Computed values

H-covered Si(110), reaction SiCl4(g) + H* → SiCl3* + HCl(g) (exchange with a surface group; the two bonds swap partners) at a surface Si atom, 1.25 nm² cell
functional: r2SCAN+rVV10
TS distance between the two Si atoms that become bonded: 2.72 Å
d(Cl–H) at the TS (bond formed): 1.76 Å
R(Si-Cl) in the transition-state geometry, bond broken: 2.67 Å
R(Si-H) in the transition-state geometry, bond broken: 1.81 Å
lower bound on the TS imaginary frequency: 696 cm-1